Formula, System, Theory, Remark, "Core-level Zr 3d5/2 binding energy (from the vacuum level of the adsorbate-free surface, calibrated to one measured line) [eV]"
hydroxylated monoclinic ZrO₂ (001) facet with 7.5 μ-OH groups per nm², "surface Zr atom (bonded to 6 O, and to Cl of the adsorbate; 1.1 Å below the adsorbate-free surface's top heavy atom) beside the adsorbed product of the step O-H* + AlCl3 → O-AlCl2* + HCl, adsorbed at a surface density of 0.93 × 10¹⁴ per cm²", HSE06 ΔSCF on r²SCAN+rVV10 geometries, "its lab check passed, but had no case like this; its calibration, in a metal, may not carry over; the product may have lower forms; less sure for a transition metal in a compound", 186.66